Within HSE, the (001) facet of HfSe₄V in P2₁/c (d_slab = 11.9 Å) is found to have a largest spin moment on one atom of 1.733 μB.